PBE0-D3(BJ)/SMD//B3LYP-D4 with no outer waters predicts that the aqueous equilibrium [MnF3(H2O)3]⁻ + F⁻ ⇌ [MnF4]²⁻ + 3 H2O (remark: the same calculation in ωB97M-V/SMD missed its lab check; the method's mean absolute error on like measurements is 8.8 log units) has a log stability constant (log₁₀ K) at 25 °C of 12.9.
ωB97M-V/SMD//B3LYP-D4 with 12 explicit outer waters gives the complex formation step NH3 + [Au(H2O)4]³⁺ ⇌ [Au(NH3)(H2O)3]³⁺ + H2O in aqueous medium (remark: this method missed its lab check; the method's mean absolute error on like measurements is 1.8 log units) a log stability constant (log₁₀ K) at 25 °C of 14.7 and a ΔG°_rxn(25 °C) of -83.8 kJ mol⁻¹.
ωB97M-V/SMD//B3LYP-D4 with no outer waters gives the ligand exchange reaction [Ru(H2O)6]³⁺ + C2H2N3⁻ → [Ru(C2H3N3)(OH)(H2O)4]²⁺ + H2O in water (ligand, in any protonation state: 1,2,4-triazole) (remark: this method missed its lab check; the method's mean absolute error on like measurements is 8.1 log units) a log stability constant (log₁₀ K) at 25 °C of 28.8 and a ΔG°_rxn(25 °C) of -164.2 kJ mol⁻¹.
r2SCAN-D4/SMD//B3LYP-D4 with no outer waters gives aqueous-phase ligand substitution ([Ag(NH3)(H2O)3]⁺ + NH3 → [Ag(NH3)2]⁺ + 3 H2O) (remark: the same calculation in ωB97M-V/SMD missed its lab check; the method's mean absolute error on like measurements is 8.8 log units) a log stability constant (log₁₀ K) at 25 °C of 10.1.